SnPbO3(100) in C2/m, 18.8 Å thick film by DFT-r2SCAN -> surface energy per unit area 0.40 J/m²
Nb3TiC2N2 in I4/mmm by PET-OMat-S (machine-learned potential) -> bulk modulus 286 GPa
Ga2SSeTe(010) in Cm, 5.8 Å thick film by MS1 -> conduction band minimum below the vacuum level 3.94 eV
NiPdPtFe(11-20) in R3m, 6.7 Å thick film by DFT-r2SCAN -> net magnetization 1.22 μ_B/atom
Au3Pd8(100) in C2/m, 8.5 Å thick film by DFT-HSE06 -> calculated electronic band gap 0.00 eV
CuPtLa3 in C2/m by SG4 (remark: doubtful: it includes the strain energy of another functional's geometry) -> heat of formation -0.43 eV/atom
GaZn2Nb in P4/mmm, neutral Ga vacancy (VGa), supercell of 32 atoms by DFT-r2SCAN -> mean outward displacement of first-shell atoms from the defect site -0.048 Å, maximum host-atom displacement Δr_max 0.100 Å
AlTa3C2 MAX phase, Mg on the Al site (MgAl), 25% Mg substitution by DFT-r2SCAN -> electronic density of states near the Fermi level (within about 0.4 eV) 0.273 states/eV per atom
WV(001) in Imma, 4.3 Å thick film by DFT-r2SCAN -> surface energy per unit area 3.20 J/m²
Fe4ScP2(001) in P42/mnm, 8.8 Å thick film by DFT-r2SCAN (remark: doubtful) -> WF 4.24 eV
CoNbHfSi2 in C2/m, Ge on the Si site (GeSi) (next to 3 Co, 4 Hf, 1 Nb and 1 Si), 1 in every 12 substituted by DFT-HSE06 -> substitutional energy 0.76 eV
Sc2O2ClBr in Pmm2, sheet, 2 layers by r2SCAN+D3(BJ)-ATM -> average electron effective mass 1.17 m_0